Calculated properties

- wurtzite gallium(III) nitride, complex formed by a substitutional calcium impurity at the gallium site and a substitutional iron impurity at the gallium site, charge -1, spin 5/2, about Cs symmetry, nucleus: Ga with 4 N at 1.94 to 1.96 Å, 3.19 Å from the atom with the most spin, mean of 2 alike: DD-PBE0 on HSE06 geometries ⁶⁹Ga quadrupole coupling constant -2.53 MHz, spin density integrated over the atom's Voronoi cell 0.010 electrons